First-principles data

β-Si3N4(0001) (NH2: 6.0 nm⁻², NH: 6.0 nm⁻²), band of the antisymmetric N-H stretch of NH2 bonded to Hf (3 modes per cell) at the reacting site after the step N-HfCl(NH2)2* + NH3 → N-Hf(NH2)3* + HCl (earlier: HfCl4 binds at N-H and loses Cl as HCl, then NH3 replaces the grafted group's Cl with NH2, releasing HCl (twice)), 1.5 nm² per periodic cell; PBEsol (remark: such values missed their lab check in r2SCAN+rVV10; the product may have lower forms); intensity-weighted mean harmonic frequency: 3489 cm⁻¹
cubic Y2O3 in Ia-3, cobalt atom occupying an yttrium lattice site, charge -2, spin 1, on the Y site with 6 O at a mean 2.28 Å, about C1 symmetry, nucleus: Y with 6 O at 2.23 to 2.36 Å, 3.27 Å from the atom with the most spin; PBEsol on HSE06 geometries; net unpaired spin inside the atomic Voronoi polyhedron: -0.022 electrons
SiHCl2 adsorbed on Si-terminated Mo3Si(110) precovered with 8.9 Cl per nm², 1.35 nm² cell; rev-vdW-DF2 (remark: the layer rearranges into a higher form than its reference, and a lower one may exist); shortest bond from adsorbate Si to surface Si: 2.29 Å; shortest Si-Mo distance (adsorbate Si, surface Mo): 2.86 Å; shortest H-Mo distance (adsorbate H, surface Mo): 1.98 Å; shortest Cl-Mo distance (adsorbate Cl, surface Mo): 2.53 Å; longest chlorine-silicon bond length in the adsorbate: 2.13 Å; d(Si–H) in the adsorbate: 1.57 Å
S in fcc Rh: grain-boundary diffusion, Σ9 (221)[1-10] symmetric tilt; PBEsol (remark: the same calculation in r2SCAN missed its lab check); E_m of the substitutional S–Rh vacancy pair along [1-10]: 0.91 eV; E_m of the substitutional S–Rh vacancy pair along [11-4]: 1.57 eV; migration activation energy E_m of interstitial(cy) S parallel to [1-10]: 0.77 eV
HfSiO4 in I41/amd, Cu on Hf's site, charge -2, spin 1/2, about C2v symmetry, nucleus: O with 1 Si at 1.61 Å, 1 Cu at 2.11 Å and 1 Hf at 2.17 Å, 2.11 Å from the atom with the most spin, mean of 2 alike; r²SCAN on HSE06 geometries (remark: in a test radical the isotropic part was over 25% off the all-electron value); isotropic ¹⁷O hyperfine constant A_iso: -36.5 MHz; ¹⁷O dipolar hyperfine coupling T (A∥ = a_iso + 2T): -6.83 MHz
amorphous In-Zn oxide (In:Zn = 2:1), O atom (bonded to 1 In and 3 Zn at 1.94 to 2.20 Å), defect-free, quenched sample 7; r²SCAN with semicore states (remark: such values missed their lab check; a learned potential made the glass); electric quadrupole coupling constant C_Q of the O-17 nucleus: 3.73 MHz
2H-AlN, manganese atom occupying an aluminum lattice site, charge +1, spin 3/2, about Cs symmetry, nucleus: Al with 4 N at 1.87 to 1.94 Å, 3.05 Å from the atom with the most spin, mean of 2 alike; DD-PBE0 on HSE06 geometries (remark: the isotropic part lacks core polarization); ²⁷Al isotropic hyperfine coupling constant: 3.60 MHz; ²⁷Al dipolar hyperfine coupling b (A_∥ = a_iso + 2b): 0.81 MHz
Ni in place of one Mo atom 2.4 Å below the Si-terminated hexagonal MoSi2(10-11) surface; rev-vdW-DF2; Ni height above the topmost atoms of the clean surface: -2.53 Å; Ni displacement from the ideal lattice site: 0.26 Å; shortest d(Ni–Si): 2.42 Å; Bader charge on Ni: -0.27 e; maximum displacement of the host atoms: 0.37 Å
gas-phase reaction Rh(Me-amd)(CO)2 → Rh(CO)2 + Me-amd, Me-amd: N,N'-dimethylacetamidinato; a collision-limit estimate on CCSD(T)//PBE0-D3(BJ) (remark: not checked against measurements; the program warned about an electronic state); log10 k_∞ (s⁻¹), upper bound, 200 °C: -23.2; log10 k_∞ (s⁻¹), upper bound, 300 °C: -15.5; log10 k_∞ (s⁻¹), upper bound, 400 °C: -10.1
tantalum substituted for tungsten at the (114)[1-10] symmetrical tilt grain boundary in C11b-structured WSi2, 1 solute atom per 0.82 nm²; r2SCAN (remark: not checked against measurements); min E_seg vs. substitutional solute in bulk WSi2 (E_seg < 0: segregation favored): -0.38 eV
one Pt adatom on strained Ta(110) (ε_xx = ε_yy = +3%); PBEsol (remark: the same calculation in r2SCAN+rVV10 missed its lab check on metal adatoms); adsorption energy relative to the free atom (negative = bound): -7.702 eV
amorphous In-Ga oxide (In:Ga = 1:2), In atom (bonded to 6 O at 2.10 to 2.22 Å), defect-free, quenched sample 6; LAK on r²SCAN geometries (remark: such values missed their lab check, which had only other elements; a learned potential made the glass); C_Q(¹¹⁵In): 125 MHz
hydroxylated anatase TiO2(001), with 4.7 terminal OH per nm², reaction OH* + N2H4 → NHNH2* + H2O (surface group's replacement), 1.28 nm² cell; HSE06-D3(BJ)//r²SCAN+rVV10 (remark: not checked against measurements; a barrierless path may exist); surface reaction barrier from the adsorbed reactant, E_act: 0.73 eV; relative energy of the transition state (zero = separated reactants): -0.09 eV; activation energy of the reverse reaction starting from the adsorbed products: 0.08 eV; effective energy barrier including the desorption step (largest climb from any state to any later state): 1.16 eV
cubic Cu in Fm-3m, decohesion at a (111) layer of tin atoms substituting for copper, Sn coverage 6.03 atoms nm⁻² or 1 per 3 primitive 1×1 cells, no net cell charge, cleavage through a 2.06 Å interlayer gap; RPBE on rescaled r²SCAN geometries (remark: not checked against measurements); rigid ΔW_sep per Sn atom (doped minus pure crystal): -0.99 eV; ideal cleavage strength (rigid separation, estimated at the opening where the r2SCAN stress peaks): 11.3 GPa; relative shift of the maximum traction from the pure-crystal value, estimated at the opening of maximum traction in r2SCAN: -34.8 %
baddeleyite (ZrO2), pair made of a scandium atom occupying a zirconium lattice site and a germanium atom occupying a zirconium lattice site, charge 0, spin 1/2, about C1 symmetry, nucleus: Zr with 7 O at 2.04 to 2.32 Å, 3.68 Å from the atom with the most spin; DD-PBE0 on HSE06 geometries (remark: a lower, rearranged state exists; the isotropic part lacks core polarization); axial hyperfine parameter b of ⁹¹Zr (defined by A∥ = a + 2b): -1.13 MHz
hydroxylated α-cristobalite SiO2(101) (single silanols, 4.9 OH/nm²), surface O atom (bonded to Si, and to Al of the adsorbate; 0.3 Å below the adsorbate-free surface's top heavy atom) beside the adsorbed product of the step O-AlEt2* + O3 → O-AlEt(OOOEt)* (earlier: AlEt3 monomer binds at O-H and loses Et as C2H6), surface coverage 0.61 nm⁻²; PBEsol ΔSCF on r²SCAN+rVV10 geometries (remark: its lab check passed, but had no case like this; the product may have lower forms); O 1s core ionization energy (relative to the vacuum level of the surface with no adsorbate, calibrated using one experimental peak): 536.72 eV; XPS chemical shift of O 1s from the substrate component: -1.22 eV